Calculated properties

Crystal	System	Theory	Remark	Result
polar orthorhombic (Pca21) HfO₂ with La on 6.25% of the cation sites and Nb on 6.25% of the cation sites	(001) film at 0% biaxial strain, one quasi-random Hf28La2Nb2O64 cell, single domain, axis 1 the long one and 3 along the polarization as counted from fluorite	r2SCAN	not checked against measurements	stress-form piezoelectric constant (e33) -1.50 C/m2; stress-form piezoelectric constant (e31) -2.33 C/m2; stress-form piezoelectric constant (e32) -1.55 C/m2; stress-form piezoelectric constant (e15) -0.36 C/m2; stress-form piezoelectric constant (e24) 0.67 C/m2
NH₂- and H-covered GaN(10-10), each outermost Ga bearing one NH₂ and each outermost N one H	reaction N-GaMe2* + H → N-GaMe(CH2)* + H2 (hydrogen abstraction by a radical; following N-H* + GaMe3 → N-GaMe2* + CH4; the grafted Ga is bonded to one N and one NH2 of the surface), 0.99 nm² cell	r2SCAN+rVV10	not checked against measurements	binding energy before reaction (negative if bound) -0.19 eV; E(separated products) − E(separated reactants) -0.26 eV; reaction energy for the lowest-energy site found, between separated reactants and separated products -0.31 eV; reaction energy to the adsorbed product state, referenced to the separated reactants, before desorption -0.32 eV; desorption energy E_des (gaseous product) 0.06 eV